HSE06-D3(BJ)//r²SCAN+rVV10 predicts that the reaction N-H* + AlCl3 → N-AlCl2* + HCl (first ligand exchange) on (101) face of low cristobalite (SiO₂) carrying 4.9 NH₂ per nm² (surface supercell of 1.63 nm²) (remark: not checked against measurements; the surface is metastable, as it has a lower form) has a binding energy before reaction (negative if bound) of -2.44 eV, a ΔE_rxn from the separated reactants to the separated products of -0.98 eV, a reaction energy at the most stable site found, from separated reactants to separated products of -1.03 eV, a reaction energy from separated reactants to adsorbed products, before desorption of -1.49 eV and a product desorption energy of 0.51 eV.

ωB97M-V//r²SCAN+rVV10 gives the reaction Ge2H6(g) + H* → GeH3* + GeH4(g) (exchange with a surface group; the two bonds swap partners) at a surface Si atom on hydrogen-covered silicon (001)-2×1 surface with its in-plane lattice parameter changed by −3.0% (surface supercell of 2.22 nm²) (remark: not checked against measurements) a binding energy before reaction (negative if bound) of -0.43 eV, a ΔE_rxn from the separated reactants to the separated products of -0.16 eV, a reaction energy from separated reactants to adsorbed products, before desorption of -0.40 eV and a product desorption energy of 0.24 eV.